DFT results

1T-platinum(IV) sulfide (#164), positive charge carriers (holes) by HSE06 + spin-orbit coupling → Seebeck coefficient at 900 K (doping 1e+18 per cm³) 699 μV/K, Seebeck coefficient at 900 K (doping 1e+19 per cm³) 527 μV/K, Seebeck coefficient at 900 K (doping 1e+20 per cm³) 330 μV/K, Seebeck coefficient at 900 K (doping 1e+21 per cm³) 145 μV/K
B2O5Th (#15), positive charge carriers (holes) by r2SCAN + spin-orbit coupling → Seebeck coefficient at 900 K (doping 1e+18 per cm³) 797 μV/K, Seebeck coefficient at 900 K (doping 1e+19 per cm³) 599 μV/K, Seebeck coefficient at 900 K (doping 1e+20 per cm³) 400 μV/K, Seebeck coefficient at 900 K (doping 1e+21 per cm³) 200 μV/K
GeIn4S3 (#139), conduction electrons by r2SCAN + spin-orbit coupling (remark: The undoped crystal's own electrons and holes change the coefficient by 10 μV/K or more up to 10²¹ per cm³ at 300 K, up to 10²¹ at 600 K and up to 10²¹ at 900 K, and the second set's often at heavier doping and lower temperature too. Those values hang on the overlap, and on giving electrons and holes the same relaxation time. r2SCAN can close a real gap. HSE06 gives these bands no gap) → Seebeck coefficient at 900 K (doping 1e+18 per cm³) -8 μV/K, Seebeck coefficient at 900 K (doping 1e+19 per cm³) -8 μV/K, Seebeck coefficient at 900 K (doping 1e+20 per cm³) -7 μV/K, Seebeck coefficient at 900 K (doping 1e+21 per cm³) -5 μV/K
orthorhombic-I HfO2 (Pbca), electrons by HSE06 + spin-orbit coupling → Seebeck coefficient at 900 K (doping 1e+18 per cm³) -757 μV/K, Seebeck coefficient at 900 K (doping 1e+19 per cm³) -559 μV/K, Seebeck coefficient at 900 K (doping 1e+20 per cm³) -361 μV/K, Seebeck coefficient at 900 K (doping 1e+21 per cm³) -167 μV/K
B6Ba2CaO12 (#148), conduction electrons by r2SCAN + spin-orbit coupling → Seebeck coefficient at 900 K (doping 1e+18 per cm³) -566 μV/K, Seebeck coefficient at 900 K (doping 1e+19 per cm³) -369 μV/K, Seebeck coefficient at 900 K (doping 1e+20 per cm³) -182 μV/K, Seebeck coefficient at 900 K (doping 1e+21 per cm³) -46 μV/K
CaO6PtTe (#149), conduction electrons by HSE06 + spin-orbit coupling → Seebeck coefficient at 900 K (doping 1e+18 per cm³) -793 μV/K, Seebeck coefficient at 900 K (doping 1e+19 per cm³) -595 μV/K, Seebeck coefficient at 900 K (doping 1e+20 per cm³) -398 μV/K, Seebeck coefficient at 900 K (doping 1e+21 per cm³) -206 μV/K
TaO2 (tantalum(IV) oxide) (#88), conduction electrons by HSE06 + spin-orbit coupling → Seebeck coefficient at 900 K (doping 1e+18 per cm³) -615 μV/K, Seebeck coefficient at 900 K (doping 1e+19 per cm³) -487 μV/K, Seebeck coefficient at 900 K (doping 1e+20 per cm³) -296 μV/K, Seebeck coefficient at 900 K (doping 1e+21 per cm³) -133 μV/K
Bi2Ni4Sb2Zr3 (#121), conduction electrons by r2SCAN + spin-orbit coupling (remark: The undoped crystal's own electrons and holes change the coefficient by 10 μV/K or more up to 10¹⁸ per cm³ at 600 K and up to 10¹⁹ at 900 K, and the second set's often at heavier doping and lower temperature too. Those values hang on the gap, and on giving electrons and holes the same relaxation time. HSE06 gives these bands a gap of 0.59 eV) → Seebeck coefficient at 900 K (doping 1e+18 per cm³) -113 μV/K, Seebeck coefficient at 900 K (doping 1e+19 per cm³) -309 μV/K, Seebeck coefficient at 900 K (doping 1e+20 per cm³) -323 μV/K, Seebeck coefficient at 900 K (doping 1e+21 per cm³) -151 μV/K
orthorhombic magnesium silicon nitride, positive charge carriers (holes) by r2SCAN + spin-orbit coupling → Seebeck coefficient at 900 K (doping 1e+18 per cm³) 789 μV/K, Seebeck coefficient at 900 K (doping 1e+19 per cm³) 591 μV/K, Seebeck coefficient at 900 K (doping 1e+20 per cm³) 394 μV/K, Seebeck coefficient at 900 K (doping 1e+21 per cm³) 202 μV/K
MgTa2O6 (P42/mnm), holes by r2SCAN + spin-orbit coupling → Seebeck coefficient at 900 K (doping 1e+18 per cm³) 721 μV/K, Seebeck coefficient at 900 K (doping 1e+19 per cm³) 523 μV/K, Seebeck coefficient at 900 K (doping 1e+20 per cm³) 326 μV/K, Seebeck coefficient at 900 K (doping 1e+21 per cm³) 146 μV/K
barytocalcite barium calcium carbonate, positive charge carriers (holes) by HSE06 + spin-orbit coupling → Seebeck coefficient at 900 K (doping 1e+18 per cm³) 770 μV/K, Seebeck coefficient at 900 K (doping 1e+19 per cm³) 571 μV/K, Seebeck coefficient at 900 K (doping 1e+20 per cm³) 374 μV/K, Seebeck coefficient at 900 K (doping 1e+21 per cm³) 183 μV/K
wurtzite-stannite Cu2GeHgS4, positive charge carriers (holes) by r2SCAN + spin-orbit coupling (remark: The undoped crystal's own electrons and holes change the coefficient by 10 μV/K or more up to 10¹⁹ per cm³ at 600 K and up to 10²⁰ at 900 K, and the second set's often at heavier doping and lower temperature too. Those values, of which some even have their sign reversed, hang on the gap, and on giving electrons and holes the same relaxation time. r2SCAN usually makes a gap too narrow. HSE06 gives these bands a gap of 1.18 eV) → Seebeck coefficient at 900 K (doping 1e+18 per cm³) -157 μV/K, Seebeck coefficient at 900 K (doping 1e+19 per cm³) 24 μV/K, Seebeck coefficient at 900 K (doping 1e+20 per cm³) 327 μV/K, Seebeck coefficient at 900 K (doping 1e+21 per cm³) 164 μV/K